Relaxed structures from a DFT study of interstitial H in amorphous In-Ga-Sn-Zn oxide (In:Ga:Sn:Zn = 2:1:1:2)

They can include metastable forms and reference structures, such as a clean host or a free molecule. Learned potentials proposed many of the starting structures, and made any amorphous part.

A periodic cell (Ga10HIn20O85Sn10Zn20, charge +1), relaxed in r2SCAN:
146
Lattice="12.2113 0 0 0 12.2113 0 0 0 12.2113" pbc="T T T"
O 4.286 8.399 0.035
O 1.582 6.95 0.081
O 0.63 10.923 0.135
Zn 10.446 2.343 0.197
Sn 5.945 9.66 0.315
Zn 8.149 0.126 0.501
O 4.848 2.211 0.587
H 0.639 3.493 0.566
O 0.52 4.472 0.613
In 5.956 6.312 0.639
Zn 6.737 3.017 0.784
Sn 1.354 0.536 0.873
Ga 3.088 7.343 1.005
In 10.813 10.791 1.038
O 7.66 10.584 1.073
O 5.033 11.297 1.125
O 8.199 1.889 1.282
In 9.097 5.445 1.442
O 8.964 7.634 1.626
O 11.929 8.916 1.606
Zn 1.433 9.841 1.609
O 6.914 4.74 1.74
O 6.314 8.271 1.751
O 4.302 6.319 1.924
O 1.906 2.076 2.125
O 10.588 2.991 2.064
Ga 0.175 5.06 2.296
O 2.254 11.461 2.335
O 12.029 0.165 2.355
O 2.682 8.582 2.376
In 3.918 2.241 2.54
O 10.867 5.971 2.601
O 1.679 5.984 2.804
Zn 4.096 11.221 2.816
In 10.556 8.127 2.994
In 7.341 10.091 3.023
O 9.793 10.289 2.962
Sn 8.827 2.454 3.085
In 12.074 2.157 3.275
In 4.905 7.749 3.365
O 4.711 0.682 3.624
O 4.266 3.935 3.647
O 8.785 4.418 3.612
Ga 1.74 7.631 3.648
O 5.172 9.803 3.644
O 6.851 2.503 3.663
O 7.752 12.059 3.85
In 6.373 4.557 3.889
O 0.208 4.156 3.976
O 10.117 1.407 4.202
In 1.097 11.79 4.171
In 2.539 4.798 4.349
O 6.427 6.642 4.301
O 0.216 8.308 4.311
Sn 9.675 11.661 4.475
O 9.668 7.166 4.645
In 10.466 5.143 4.736
O 3.166 6.978 4.691
Sn 6.229 1.022 4.939
O 1.135 1.6 4.854
O 7.694 9.259 4.856
Ga 7.929 7.475 5.032
O 2.665 10.942 5.137
O 11.523 11.271 5.177
Zn 4.541 10.393 5.354
O 6.196 4.346 6.031
O 7.842 1.64 6.082
O 5.958 11.502 6.053
O 2.439 3.968 6.301
O 11.557 6.038 6.324
In 12.147 8.117 6.347
O 4.938 1.838 6.41
O 9.116 11.242 6.394
Zn 7.44 10.162 6.537
O 9.422 4.421 6.576
Zn 3.279 7.41 6.597
Sn 1.434 2.165 6.77
Zn 7.688 3.444 6.792
O 7.862 7.132 6.839
O 3.736 9.257 6.758
Zn 4.499 3.678 6.997
Zn 6.341 6.015 6.998
Ga 2.358 10.716 6.967
O 1.264 0.185 7.154
Zn 0.844 5.148 7.223
O 4.443 6.124 7.308
O 0.757 9.819 7.279
In 11.528 11.417 7.308
Ga 8.535 0.531 7.355
O 12.208 3.384 7.463
O 1.493 7.064 7.474
In 9.686 6.418 7.6
O 10.565 8.313 7.63
Zn 5.282 0.416 7.654
O 10.237 0.998 7.933
In 10.226 3.188 8.206
Zn 4.888 9.643 8.228
O 3.748 11.464 8.16
O 6.836 9.714 8.293
O 7.13 0.267 8.539
O 2.147 2.258 8.706
O 8.088 3.059 8.743
O 4.534 4.078 8.949
O 6.683 6.018 9.063
O 10.476 10.777 9.053
Ga 1.548 7.835 9.177
O 9.845 5.131 9.28
Sn 4.58 6.091 9.343
Zn 7.122 7.991 9.259
O 4.971 8.064 9.413
Ga 10.494 8.971 9.4
In 2.628 0.388 9.494
O 2.307 9.482 9.58
O 9.089 7.817 9.739
Zn 7.033 1.778 9.826
O 0.59 12.117 9.775
O 2.592 6.435 9.858
Zn 6.932 10.933 9.863
In 10.784 0.356 10.121
O 4.645 1.451 10.05
O 10.901 2.465 10.104
O 12.205 8.406 10.095
In 0.785 2.806 10.211
In 7.897 4.733 10.212
O 0.273 4.908 10.201
Zn 0.78 10.321 10.476
Zn 3.82 9.141 10.587
Sn 4.482 3.383 10.829
O 5.105 10.683 10.775
Ga 10.799 5.144 10.908
O 6.56 3.311 11.055
O 7.239 9.032 11.119
O 6.918 0.342 11.23
O 2.538 3.705 11.213
Ga 1.753 5.41 11.257
O 4.742 5.42 11.33
O 10.263 9.481 11.638
O 2.847 0.321 11.667
Sn 4.898 0.321 11.763
O 7.766 6.253 11.798
Sn 8.91 8.001 11.818
O 9.557 4.138 11.921
O 10.588 6.649 11.914
O 10.051 0.272 12.095
O 0.272 1.888 12.078
Zn 12.001 7.946 12.095

A periodic cell (Ga10HIn20O85Sn10Zn20, charge +1), relaxed in HSE06:
146
Lattice="12.2113 0 0 0 12.2113 0 0 0 12.2113" pbc="T T T"
Zn 10.49 2.339 0.149
O 1.578 6.937 0.134
O 4.202 8.545 0.06
O 0.639 10.912 0.144
Sn 5.93 9.678 0.308
Zn 8.154 0.108 0.466
O 4.843 2.226 0.572
H 0.793 3.484 0.679
O 0.645 4.447 0.737
In 5.972 6.283 0.652
Zn 6.741 3.016 0.76
Sn 1.365 0.517 0.875
Ga 3.102 7.4 0.985
In 10.82 10.786 1.026
O 7.635 10.577 1.081
O 5.049 11.329 1.102
O 8.147 1.85 1.287
In 9.121 5.46 1.409
O 8.954 7.634 1.607
O 11.902 8.927 1.609
Zn 1.413 9.833 1.646
O 6.944 4.736 1.721
O 6.288 8.242 1.689
O 4.283 6.347 1.902
O 10.562 2.927 2.01
O 1.924 2.042 2.12
O 2.254 11.447 2.344
O 12.045 0.155 2.353
Ga 0.16 4.996 2.403
O 2.631 8.54 2.402
In 3.92 2.244 2.52
O 10.881 5.99 2.529
Zn 4.112 11.253 2.786
Sn 8.83 2.448 3.037
O 1.651 5.861 3.045
In 10.552 8.103 2.975
In 7.343 10.11 3.026
O 9.79 10.294 2.957
In 12.013 2.117 3.283
In 4.94 7.754 3.335
O 4.732 0.706 3.61
O 4.38 3.926 3.596
O 8.784 4.403 3.581
O 5.172 9.803 3.606
O 6.898 2.491 3.691
Ga 1.747 7.584 3.689
In 6.465 4.543 3.887
O 7.745 12.034 3.872
O 12.144 4.072 4.022
O 10.079 1.385 4.167
In 1.108 11.814 4.175
O 6.441 6.625 4.261
O 0.225 8.279 4.33
In 2.822 4.882 4.442
Sn 9.673 11.654 4.464
O 9.654 7.137 4.6
O 3.254 7.026 4.702
O 1.126 1.614 4.844
In 10.421 5.116 4.758
O 7.667 9.235 4.835
Sn 6.245 1.015 4.931
Ga 7.928 7.46 5.013
O 2.671 11.001 5.153
O 11.52 11.307 5.16
Zn 4.525 10.4 5.318
O 6.198 4.353 6.036
O 5.952 11.495 6.029
O 7.837 1.621 6.095
O 2.443 3.965 6.281
O 11.517 6.06 6.334
O 4.966 1.825 6.402
In 12.139 8.12 6.359
O 9.12 11.236 6.378
Zn 7.437 10.161 6.514
O 9.414 4.409 6.588
Zn 3.274 7.45 6.631
O 3.729 9.291 6.745
Sn 1.395 2.176 6.755
Zn 7.692 3.426 6.786
O 7.872 7.101 6.812
Zn 4.543 3.627 7.045
Zn 6.333 6.013 7.018
Ga 2.348 10.746 6.97
O 1.23 0.211 7.143
Zn 0.822 5.149 7.157
O 0.748 9.84 7.232
O 4.436 6.159 7.331
In 11.524 11.419 7.285
Ga 8.54 0.516 7.353
O 12.186 3.395 7.433
O 1.486 7.066 7.478
Zn 5.284 0.384 7.629
In 9.687 6.418 7.59
O 10.568 8.304 7.646
O 10.231 0.993 7.935
In 10.222 3.181 8.212
Zn 4.883 9.625 8.21
O 3.721 11.489 8.168
O 6.822 9.707 8.273
O 7.132 0.261 8.531
O 2.104 2.27 8.693
O 8.093 3.07 8.752
O 4.527 4.098 8.964
O 10.517 10.777 9.047
O 6.663 6.032 9.069
Ga 1.536 7.807 9.198
O 9.836 5.139 9.266
Zn 7.109 8.003 9.279
Sn 4.563 6.106 9.357
O 4.949 8.071 9.435
Ga 10.497 8.972 9.409
In 2.63 0.428 9.5
O 2.288 9.458 9.55
O 9.076 7.844 9.748
Zn 7.038 1.783 9.818
Zn 6.92 10.935 9.848
O 0.619 12.112 9.784
O 2.579 6.424 9.895
In 10.825 0.346 10.112
O 4.627 1.48 10.058
O 10.921 2.449 10.094
O 12.2 8.396 10.11
In 0.795 2.818 10.239
In 7.884 4.75 10.199
O 0.263 4.892 10.289
Zn 0.794 10.317 10.474
Zn 3.809 9.203 10.566
Sn 4.487 3.4 10.837
O 5.111 10.711 10.764
Ga 10.769 5.165 10.893
O 6.551 3.332 11.038
O 7.225 9.05 11.125
O 6.905 0.36 11.219
O 2.554 3.711 11.215
Ga 1.75 5.4 11.321
O 4.749 5.437 11.333
O 10.242 9.488 11.64
O 2.856 0.316 11.668
Sn 4.899 0.341 11.748
O 7.758 6.265 11.776
Sn 8.892 8.015 11.814
O 9.555 4.147 11.905
O 10.56 6.664 11.893
O 10.06 0.252 12.069
O 0.3 1.857 12.062
Zn 11.989 7.929 12.112

A periodic cell (Ga10In20O85Sn10Zn20), relaxed in r2SCAN:
145
Lattice="12.2113 0 0 0 12.2113 0 0 0 12.2113" pbc="T T T"
O 1.589 7.08 0
O 4.289 8.421 0.073
Zn 10.453 2.372 0.188
O 0.199 4.664 0.181
O 0.666 10.865 0.158
Sn 5.946 9.683 0.343
Zn 8.13 0.146 0.519
O 4.845 2.212 0.568
In 5.96 6.331 0.637
Zn 6.737 3.033 0.767
Sn 1.385 0.476 0.885
Ga 3.074 7.327 1.001
O 7.638 10.616 1.115
In 10.827 10.808 1.089
O 4.993 11.317 1.116
O 8.198 1.917 1.294
In 9.073 5.47 1.458
O 8.958 7.659 1.636
O 11.937 8.92 1.653
Zn 1.451 9.808 1.669
O 6.906 4.747 1.751
O 6.319 8.276 1.766
O 4.306 6.313 1.907
O 10.634 3.005 2.031
Ga 0.123 5.01 2
O 1.917 2.058 2.077
O 12.049 0.127 2.373
O 2.68 8.523 2.424
O 2.274 11.44 2.366
In 3.935 2.217 2.522
O 1.664 5.904 2.582
O 10.882 5.952 2.561
Zn 4.124 11.229 2.847
In 10.555 8.099 3
O 9.807 10.289 3.016
Sn 8.85 2.481 3.083
In 7.38 10.066 3.052
In 12.101 2.151 3.237
In 4.872 7.738 3.354
O 4.751 0.688 3.635
O 4.238 3.931 3.594
O 8.828 4.428 3.61
Ga 1.667 7.478 3.575
O 5.178 9.783 3.647
O 6.887 2.507 3.704
O 0.25 4.179 3.839
In 6.324 4.542 3.891
O 7.774 12.042 3.879
O 10.14 1.409 4.167
In 1.112 11.804 4.22
In 2.427 4.686 4.286
O 6.396 6.629 4.298
O 0.196 8.196 4.316
Sn 9.705 11.674 4.525
O 9.654 7.121 4.624
O 3.05 6.831 4.671
O 1.107 1.616 4.847
In 10.526 5.139 4.754
O 7.695 9.222 4.875
Sn 6.283 0.996 4.961
Ga 7.919 7.434 5.028
O 2.709 10.943 5.13
O 11.549 11.309 5.26
Zn 4.577 10.348 5.371
O 6.204 4.33 6.036
O 7.905 1.612 6.11
O 5.985 11.464 6.059
O 2.606 3.804 6.217
O 5.041 1.798 6.445
O 11.511 6.059 6.421
In 12.149 8.124 6.365
O 9.121 11.234 6.42
O 9.414 4.428 6.588
Zn 3.21 7.337 6.555
Zn 7.474 10.138 6.556
O 3.733 9.198 6.744
Sn 1.44 2.231 6.776
Zn 7.71 3.423 6.791
O 7.858 7.13 6.84
Zn 4.506 3.634 6.963
Zn 6.358 5.987 7.015
Ga 2.41 10.706 6.957
O 1.384 0.236 7.136
O 12.16 3.433 7.317
O 4.473 6.185 7.318
O 0.796 9.838 7.267
Ga 8.596 0.518 7.407
In 11.631 11.474 7.43
O 1.46 7.075 7.526
In 9.664 6.438 7.647
O 10.544 8.362 7.614
Zn 5.332 0.363 7.676
Zn 0.558 5.25 7.754
O 10.293 1.024 7.972
In 10.25 3.207 8.23
Zn 4.888 9.585 8.218
O 3.778 11.439 8.169
O 6.833 9.704 8.297
O 7.174 0.251 8.573
O 2.007 2.299 8.794
O 8.117 3.059 8.761
O 4.504 4.086 8.935
O 6.718 5.998 9.072
O 10.399 10.834 9.091
Ga 1.574 7.881 9.195
O 9.903 5.149 9.331
Sn 4.605 6.096 9.34
Zn 7.126 7.988 9.275
In 2.584 0.41 9.428
Ga 10.485 9.023 9.373
O 5.018 8.063 9.462
O 2.351 9.502 9.592
O 0.566 11.965 9.61
O 9.085 7.866 9.729
Zn 7.055 1.787 9.835
O 0.337 5.008 9.885
O 2.635 6.485 9.865
Zn 6.962 10.914 9.883
O 4.622 1.473 10.032
O 10.932 2.532 10.149
O 12.2 8.448 10.071
In 10.88 0.391 10.221
In 7.965 4.74 10.25
In 0.814 2.887 10.438
Zn 0.817 10.287 10.52
Zn 3.847 9.14 10.613
Sn 4.48 3.406 10.822
O 5.126 10.684 10.782
O 6.562 3.327 11.045
Ga 10.931 5.125 11.013
O 7.259 9.082 11.142
O 6.903 0.368 11.249
Ga 1.684 5.488 11.216
O 2.554 3.801 11.298
O 4.778 5.433 11.318
O 2.829 0.31 11.619
Sn 4.879 0.324 11.73
O 10.285 9.502 11.694
O 7.761 6.294 11.805
Sn 8.921 8.024 11.816
O 9.518 4.171 11.931
O 10.567 6.711 11.868
O 0.195 1.588 11.961
O 10.019 0.265 12.139
Zn 11.971 8.005 12.099

A periodic cell (Ga10HIn20O85Sn10Zn20, charge -1), relaxed in r2SCAN:
146
Lattice="12.2113 0 0 0 12.2113 0 0 0 12.2113" pbc="T T T"
O 0.697 10.919 0.001
Zn 10.78 2.362 0.119
O 1.951 8.059 0.146
O 4.739 8.337 0.225
Sn 6.181 9.74 0.219
In 5.952 6.495 0.529
Zn 8.28 0.33 0.596
O 4.993 2.338 0.572
O 1.436 5.459 0.583
Sn 1.452 0.46 0.809
Zn 6.908 3.157 0.769
O 7.858 10.716 0.974
In 10.909 10.793 0.963
O 5.274 11.356 1.16
Ga 2.603 6.789 1.385
Zn 1.648 9.615 1.375
O 8.336 2.075 1.471
In 9.112 5.311 1.517
O 9.06 7.509 1.524
O 11.608 3.374 1.62
O 11.951 8.964 1.588
O 6.859 4.901 1.774
O 4.317 6.294 1.936
O 6.598 8.483 1.872
Ga 0.206 4.993 2.019
O 1.964 1.976 2.072
O 2.287 11.29 2.227
O 12.106 0.187 2.318
In 3.926 2.359 2.412
O 10.946 5.932 2.535
O 2.788 8.481 2.693
Zn 4.13 11.264 2.726
O 1.538 6.104 2.868
In 10.592 8.065 2.907
In 7.424 10.215 2.947
O 9.822 10.273 2.905
In 4.905 8.008 3.046
In 12.166 2.228 3.233
Sn 8.469 2.214 3.457
O 9.007 4.156 3.451
O 4.537 0.763 3.57
O 6.486 2.654 3.633
O 7.934 0.087 3.653
O 4.003 3.993 3.652
O 5.238 9.975 3.657
In 5.989 4.764 3.782
Ga 1.652 7.694 3.885
O 10.245 1.459 4.041
In 1.191 11.796 4.05
O 0.21 4.217 4.128
O 6.226 6.807 4.303
Sn 9.815 11.682 4.34
O 9.535 7.049 4.435
O 0.056 8.319 4.403
In 2.274 4.777 4.475
In 10.466 5.127 4.734
O 1.201 1.607 4.825
O 7.739 9.339 4.801
Ga 7.86 7.527 4.905
Sn 5.886 1.203 4.967
O 2.739 6.776 5.028
O 11.612 11.277 5.103
O 2.743 11.075 5.155
Zn 4.58 10.332 5.405
O 7.764 1.763 5.785
O 5.952 11.635 5.948
O 6.096 4.436 5.952
O 9.082 11.311 6.217
O 2.412 3.958 6.413
O 9.48 4.178 6.378
O 4.746 1.918 6.474
O 11.327 6.172 6.542
In 12.104 8.18 6.461
Zn 7.401 10.164 6.503
Zn 7.661 3.587 6.638
O 7.897 7.117 6.711
Zn 3.222 7.488 6.71
Sn 1.473 2.139 6.757
O 3.748 9.305 6.827
Zn 6.301 6.125 6.931
Zn 4.401 3.814 7.019
Ga 2.383 10.825 6.957
Ga 8.453 0.61 7.112
O 1.17 0.199 7.198
O 0.875 9.821 7.244
In 11.503 11.35 7.212
Zn 0.692 5.176 7.334
O 4.419 6.181 7.358
Zn 5.259 0.424 7.635
O 0.036 3.35 7.565
O 1.415 7.02 7.581
O 10.481 8.85 7.587
O 10.136 0.985 7.776
In 9.655 6.824 7.794
In 10.191 3.185 8.102
O 6.61 9.693 8.164
O 3.764 11.522 8.164
O 7.077 0.455 8.347
O 2.245 2.201 8.646
O 8.032 3.166 8.599
Zn 4.607 9.674 8.598
O 4.616 4.11 8.968
O 6.706 6.134 8.996
O 9.863 5.162 9.204
Ga 1.516 7.886 9.209
Zn 7.037 8.126 9.305
O 11.515 11.014 9.294
Sn 4.627 6.109 9.367
Ga 10.313 9.446 9.497
O 9.011 10.914 9.498
O 9.152 7.875 9.609
O 4.902 8.051 9.645
Zn 7.134 11.012 9.635
In 2.896 0.466 9.651
Zn 7.07 1.875 9.742
O 2.502 9.412 9.66
H 1.261 12.087 9.895
In 10.227 0.299 10.037
O 4.803 1.481 10.049
O 10.813 2.333 9.995
In 0.737 2.636 10.024
O 2.585 6.48 9.993
O 12.192 8.457 10.003
In 7.899 4.801 10.085
O 0.278 4.71 10.208
Zn 0.899 10.42 10.307
O 5.475 10.816 10.73
Ga 10.808 5.121 10.841
Sn 4.584 3.391 10.855
O 6.651 3.423 11.039
O 2.608 3.484 11.068
Ga 1.87 5.165 11.073
Zn 3.481 8.539 11.078
O 7.344 8.755 11.177
O 7.12 0.689 11.301
O 4.726 5.418 11.335
O 10.313 9.449 11.563
Sn 9.057 7.852 11.749
O 3.127 0.324 11.81
Sn 5.168 0.376 11.798
O 0.396 1.599 11.772
O 7.848 6.132 11.763
O 10.786 6.664 11.779
O 9.709 4.094 11.951
Zn 12.128 8.07 11.968
O 10.149 0.36 12.177

A periodic cell (Ga10HIn20O85Sn10Zn20, charge -1), relaxed in HSE06:
146
Lattice="12.2113 0 0 0 12.2113 0 0 0 12.2113" pbc="T T T"
O 0.692 10.935 0.035
Zn 10.806 2.359 0.168
O 1.975 8.093 0.167
O 4.776 8.348 0.237
Sn 6.199 9.761 0.224
O 1.397 5.543 0.51
In 5.972 6.484 0.491
Zn 8.286 0.341 0.57
O 4.986 2.358 0.563
Zn 6.908 3.162 0.746
Sn 1.463 0.457 0.84
O 7.839 10.749 0.995
In 10.917 10.801 0.975
O 5.255 11.358 1.14
Ga 2.615 6.789 1.38
Zn 1.641 9.604 1.424
O 8.336 2.08 1.466
In 9.13 5.308 1.532
O 9.07 7.476 1.5
O 11.935 8.965 1.602
O 11.705 3.359 1.65
O 6.879 4.908 1.768
Ga 0.221 5.013 1.924
O 4.338 6.3 1.886
O 6.632 8.512 1.871
O 2.009 1.935 2.112
O 12.126 0.204 2.334
O 2.282 11.268 2.255
In 3.956 2.354 2.418
O 10.988 5.935 2.494
O 2.758 8.383 2.738
Zn 4.136 11.284 2.72
O 1.58 5.977 2.846
In 10.579 8.041 2.89
O 9.816 10.305 2.906
In 4.924 8.009 2.975
In 7.414 10.225 2.954
In 12.167 2.246 3.286
Sn 8.491 2.233 3.431
O 9.079 4.141 3.418
O 4.625 0.768 3.542
O 4.001 4.008 3.613
O 5.212 9.95 3.637
O 7.885 0.097 3.688
O 6.54 2.675 3.668
In 5.97 4.76 3.775
Ga 1.592 7.564 3.879
O 10.228 1.43 4.001
In 1.172 11.804 4.06
O 0.169 4.187 4.278
O 6.208 6.8 4.266
O 9.5 6.988 4.363
O 0.018 8.249 4.399
Sn 9.795 11.681 4.355
In 2.245 4.675 4.513
In 10.471 5.11 4.761
O 7.751 9.317 4.777
Sn 5.998 1.131 4.928
O 1.153 1.583 4.857
Ga 7.849 7.505 4.867
O 2.544 6.661 5.12
O 11.592 11.28 5.114
O 2.736 11.122 5.163
Zn 4.544 10.321 5.378
O 7.812 1.735 5.794
O 6.112 4.455 5.948
O 5.969 11.571 5.921
O 9.071 11.307 6.214
O 4.9 1.867 6.439
O 2.549 3.781 6.365
O 9.499 4.111 6.356
In 12.071 8.208 6.457
Zn 7.404 10.14 6.487
Zn 7.666 3.56 6.612
O 11.226 6.234 6.582
O 7.896 7.113 6.674
Zn 3.15 7.478 6.703
Sn 1.446 2.148 6.779
O 3.708 9.296 6.808
Zn 6.278 6.149 6.909
Zn 4.465 3.715 7.001
Ga 2.377 10.839 6.953
Ga 8.473 0.6 7.131
O 1.169 0.211 7.209
O 0.869 9.833 7.219
In 11.519 11.363 7.223
O 4.414 6.254 7.363
O 0.033 3.4 7.53
Zn 0.512 5.256 7.465
Zn 5.285 0.359 7.587
O 1.333 7.044 7.624
O 10.48 8.895 7.608
O 10.155 0.976 7.781
In 9.608 6.895 7.819
In 10.191 3.176 8.098
O 6.607 9.686 8.164
O 3.761 11.522 8.161
O 7.088 0.443 8.35
O 8.037 3.163 8.595
Zn 4.594 9.645 8.562
O 2.191 2.185 8.681
O 4.614 4.125 8.951
O 6.692 6.159 8.972
O 9.835 5.175 9.204
Ga 1.506 7.934 9.224
Sn 4.617 6.122 9.342
Zn 7.006 8.142 9.344
O 11.526 11.038 9.302
Ga 10.321 9.481 9.524
O 9.027 10.946 9.539
In 2.903 0.464 9.649
O 9.147 7.914 9.616
Zn 7.144 11.013 9.618
Zn 7.045 1.879 9.729
O 4.896 8.055 9.662
O 2.51 9.434 9.674
H 1.261 12.122 9.914
In 10.258 0.315 10.049
O 10.839 2.337 9.978
In 7.863 4.816 10.03
O 2.586 6.513 9.973
O 12.196 8.507 10.03
O 4.783 1.5 10.062
In 0.747 2.639 10.08
O 0.268 4.72 10.164
Zn 0.908 10.447 10.341
O 5.51 10.838 10.748
Sn 4.581 3.411 10.84
Ga 10.794 5.123 10.828
O 6.64 3.451 11.017
Ga 1.861 5.197 11.022
O 2.613 3.531 11.067
Zn 3.497 8.546 11.093
O 7.354 8.749 11.207
O 7.093 0.747 11.325
O 4.737 5.434 11.298
O 10.297 9.457 11.589
O 7.857 6.122 11.722
O 10.791 6.685 11.729
Sn 9.066 7.844 11.74
O 3.123 0.33 11.814
Sn 5.16 0.391 11.8
O 0.413 1.607 11.811
O 9.79 4.101 12.011
Zn 12.132 8.084 11.982
O 10.163 0.364 12.182

A periodic cell (Ga10In20O85Sn10Zn20), relaxed in r2SCAN:
145
Lattice="12.2113 0 0 0 12.2113 0 0 0 12.2113" pbc="T T T"
O 10.177 0.382 0.025
O 0.682 10.927 0.102
Zn 10.802 2.352 0.178
O 1.975 8.096 0.184
O 4.755 8.298 0.191
Sn 6.163 9.726 0.206
O 1.36 5.577 0.441
In 5.966 6.46 0.503
Zn 8.296 0.326 0.608
O 4.946 2.304 0.563
Zn 6.902 3.121 0.771
Sn 1.458 0.452 0.866
O 7.815 10.734 0.989
In 10.91 10.792 1.033
O 5.198 11.325 1.125
Ga 2.625 6.754 1.373
O 8.354 2.068 1.488
O 9.07 7.471 1.545
Zn 1.666 9.575 1.47
O 11.762 3.307 1.633
In 9.117 5.284 1.56
O 11.965 8.938 1.625
O 6.88 4.87 1.776
O 6.613 8.463 1.847
Ga 0.229 4.992 1.859
O 4.339 6.245 1.897
O 2.035 1.94 2.097
O 2.3 11.252 2.263
O 12.128 0.18 2.364
In 3.997 2.307 2.484
O 11.001 5.879 2.515
O 2.773 8.338 2.74
O 1.594 5.885 2.835
Zn 4.142 11.222 2.752
In 10.615 8.003 2.908
In 7.428 10.177 2.946
O 9.818 10.276 2.912
In 4.928 7.952 3.013
In 12.177 2.218 3.321
Sn 8.502 2.199 3.472
O 9.068 4.122 3.464
O 4.605 0.687 3.603
O 7.876 0.059 3.724
O 6.523 2.616 3.659
O 4.014 3.967 3.672
O 5.245 9.91 3.654
In 5.992 4.722 3.797
Ga 1.631 7.476 3.878
O 10.252 1.382 4.043
In 1.163 11.71 4.086
O 6.255 6.778 4.286
O 0.165 4.107 4.389
O 9.567 6.981 4.436
O 0.068 8.191 4.4
Sn 9.81 11.626 4.398
In 2.242 4.594 4.588
In 10.494 5.072 4.798
O 7.825 9.315 4.786
Sn 6.038 1.054 4.943
O 1.159 1.487 4.881
Ga 7.89 7.496 4.878
O 2.641 6.597 5.092
O 2.712 10.924 5.158
O 11.606 11.125 5.164
Zn 4.586 10.243 5.406
O 7.854 1.713 5.813
O 6.136 4.429 5.961
O 5.992 11.501 5.966
O 9.111 11.294 6.277
O 2.591 3.626 6.416
O 9.5 4.092 6.389
In 12.072 8.143 6.436
O 4.965 1.822 6.472
Zn 7.455 10.106 6.507
Zn 7.668 3.53 6.64
O 11.21 6.208 6.695
O 7.896 7.162 6.701
Zn 3.175 7.429 6.692
Sn 1.428 2.028 6.816
Zn 6.308 6.134 6.899
O 3.784 9.232 6.865
Zn 4.504 3.667 7.003
Ga 2.408 10.74 6.968
O 1.161 0.04 7.209
Ga 8.519 0.601 7.18
O 4.443 6.202 7.33
In 11.454 11.206 7.295
O 1.021 9.603 7.445
Zn 5.356 0.334 7.625
O 1.361 6.987 7.607
O 10.574 9.062 7.612
O 0.085 3.34 7.662
Zn 0.453 5.253 7.739
O 10.199 0.976 7.848
In 9.59 6.894 7.855
In 10.192 3.173 8.133
O 3.798 11.491 8.135
O 6.71 9.695 8.202
O 7.14 0.413 8.399
O 8.027 3.144 8.616
Zn 4.725 9.681 8.578
O 2.11 1.937 8.765
O 4.613 4.112 8.944
O 6.714 6.157 8.973
Ga 1.484 8.248 8.974
O 9.814 5.172 9.225
Sn 4.617 6.136 9.321
Zn 7.036 8.12 9.348
O 11.729 11.167 9.408
O 9.165 10.961 9.532
O 9.213 7.94 9.621
O 4.932 8.08 9.64
Ga 10.409 9.484 9.602
In 2.962 0.332 9.663
Zn 7.269 10.989 9.679
Zn 7.066 1.866 9.76
O 2.519 9.626 9.773
O 2.622 6.695 9.94
O 0.273 4.861 10.031
O 12.203 8.533 10.027
In 10.35 0.369 10.102
O 4.785 1.489 10.069
O 10.822 2.435 10.066
In 0.742 2.736 10.087
In 7.851 4.796 10.059
Zn 0.875 10.371 10.523
O 5.538 10.836 10.704
Sn 4.554 3.413 10.838
Ga 10.793 5.141 10.829
Ga 1.868 5.354 10.929
O 2.56 3.636 10.977
Zn 3.456 8.468 11.047
O 6.624 3.434 11.055
O 7.398 8.798 11.178
O 7.127 0.723 11.339
O 4.709 5.438 11.292
O 10.329 9.461 11.63
O 3.066 0.192 11.716
O 0.439 1.499 11.709
O 7.863 6.134 11.736
Sn 5.177 0.372 11.791
O 10.806 6.693 11.751
Sn 9.076 7.852 11.776
O 9.816 4.114 12.04
Zn 12.185 8.028 12.002
